{"formula": "Y2InSbO7", "sg": "Ama2", "xc": "HLE17", "hole mass (harmonic mean over directions) [m_e]": 2.279}
{"formula": "TaRhNi2", "sg": "P4/mmm", "xc": "DFT (PBEsol)", "formation energy [eV per atom]": -0.47}
{"formula": "HfTi2C", "sg": "Cmmm", "xc": "HSE06 hybrid DFT", "remark": "doubtful: it includes the strain energy of another functional's geometry", "formation energy [eV per atom]": -0.52}
{"formula": "NaAlSiSe4", "sg": "I-4", "xc": "DFT (PBEsol)", "calculated smallest direct gap [eV]": 2.645}